ωB97M-V//ωB97X-D3(BJ) gives the gas-phase dissociation Co(CO)(NO)(SMe2)⁺ → Co(NO)(SMe2)⁺ + CO (remark: not checked against measurements; far from the other functionals; spin-contaminated; a ground state's spin is unsure) a dissociation energy at 0 K of 0.87 eV.
transition-state theory on rev-vdW-DF2//r2SCAN+rVV10 gives (1-ethyl-1,4-cyclohexadiene)(ethylbenzene)ruthenium adsorbed on a full inhibitor layer of butylphosphonic acid (bound by BuPO3H2 → PC4H10O3* + ½ H2; 5.7 per nm²), less one molecule per cell, on bare Ru(0001) slab (1.57 nm² cell, gas at 10 Pa) (remark: not checked against measurements; the reference layer relaxed to a lower form; with estimated vibrations) a log10 of the equilibrium fractional coverage by the intact molecule, ignoring reactions (250 °C) of -9.7.
r2SCAN+rVV10 predicts that a C atom (in C4H9S; bonded to 2 H, C and S) of reacted BuSH (split into C4H9S (on Mo) and H (on Mo)) on (110) surface of molybdenum with a 2×1 superstructure of oxygen in threefold hollows at half-monolayer coverage (coverage 0.89 per nm²) (remark: other products may be lower) has a bond length C-H of 1.09 Å, a bond length C-C of 1.52 Å, a bond length C-S of 1.85 Å and a height above the adsorbate-free surface's top heavy atom of 2.4 Å.
DFT (r2SCAN) predicts that an O atom (bonded to 1 In, 1 Ga and 2 Zn; 3.26 Å from the defect) at an O vacancy holding one H (charge +1; as H on metal; the missing O was bonded to 1 In and 2 Zn; nearest metals Zn at 1.5 Å, Zn at 1.6 Å, In at 2.5 Å, Ga at 2.9 Å and Zn at 3.4 Å) in reduced-density amorphous InGaZnO4 (ρ = 5.53 g cm⁻³) (remark: such values missed their lab check; a learned potential made the glass) has a quadrupole coupling C_Q of ¹⁷O of -3.23 MHz and a field-gradient asymmetry η of 0.86.
DFT (r2SCAN) gives a Ga atom (bonded to 5 O at 1.87 to 2.06 Å) in amorphous ternary oxide containing indium and gallium in a mole ratio of 1 to 1 (defect-free, quenched sample 1) (remark: such values missed their lab check; a learned potential made the glass) a quadrupole coupling C_Q of ⁷¹Ga of 13.9 MHz and a field-gradient asymmetry η of 0.57.
r2SCAN+rVV10 gives a gain peak (mostly the N-C stretch of CH3 bonded to N; the higher in wavenumber of 2 such) in the infrared difference spectrum (after less before, reacting groups only, field normal to the surface, 20 cm-1 line width) of the step O-H* + Hf(NEtMe)4 → O-Hf(NEtMe)3* + HNEtMe on Ge(100)-2×1 saturated with one OH and one H per dimer (OH groups aligned on one side of the row) (1.3 nm² cell) (remark: the product may have lower forms) a harmonic wavenumber of 1171 cm-1.
rev-vdW-DF2 gives an ordered monolayer of the thiol C11H24S (R-SH → RS* + ½ H2, R = undecyl) on bare Ag(111) (4.63 molecules per nm², 1 per cell) (remark: this kind of calculation missed its lab check; without the metal adatoms that real thiolates bind; such tilts were far too large) a tilt of the tails from the surface normal of 37 degrees.
r2SCAN ΔSCF predicts that a Ga atom (neighbours O at 1.86, 1.87, 1.88 and 1.93 Å; nearest metal Ga at 2.89 Å; 2.59 Å from the defect) at an O vacancy (charge +2; the missing O was bonded to 1 In and 2 Ga; nearest metals Ga at 2.0 Å, In at 2.4 Å, Ga at 2.6 Å, Zn at 2.6 Å and In at 3.2 Å) in a-InGaZnO (In:Ga:Zn = 1:2:1) (remark: not checked against measurements; a learned potential made the glass; includes a lasting rearrangement of the glass; without the cell's charged background, about 0.2 eV higher per unit of positive charge) has a core-level Ga 2p binding-energy shift (relative to its element's mean in the defect-free film) of 0.54 eV.